B1WC run on C31H16Br2N9 (space group P-1) finished: calculated band gap = 0.31 eV
LAK run on eta-AuSn4 (space group Ccce), initial space group Aea2 (remark: doubtful: it includes the strain energy of another functional's geometry) finished: energy relative to the Ccce structure = 0.070 meV/atom
GGA-PBEsol run on Ga4PAsSb2 (space group Amm2) (remark: without LO-TO splitting) finished: top optical phonon = 314 cm-1
HSE run on Pb3ZnSe4 (space group R-3m) finished: calculated smallest direct gap = 0.662 eV
GGA-PBEsol run on magnesium cadmium zinc sulfide MgCdZn2S4 (space group I-42m), +1.5% (001) biaxial strain finished: mean electron mass = 0.18 m_e
PET-MAD-S 1.6 (machine-learned potential) run on In5Ga3Sb4As4 (space group R3m) finished: volume = 29.5 Å³/atom
optB88-vdW run on AuSbO2 (space group P63/mmc) finished: density of states within about 0.2 eV of the Fermi level = 0.069 states/eV per atom
PET-OMat-S (machine-learned potential) run on intermetallic TaCu2Al (space group P4/mmm) finished: volume = 14.0 Å³/atom
r2SCAN0 run on TiSeS4 (space group P2/m), -3.6% (100) biaxial strain finished: calculated smallest direct gap = 1.844 eV, median energy of the optical transitions = 4.409 eV
rev-vdW-DF2 run on Sn2O3H2 (space group R-3) finished: volume = 13.3 Å³/atom
revTPSS run on sodium ruthenium bromide Na2RuBr6 (space group R-3) finished: largest spin moment on one atom = 1.423 μB
HSE12s run on intermetallic Sc4PtNi2Al (space group R-3m), -1% (0001) biaxial strain finished: calculated band gap = 0.00 eV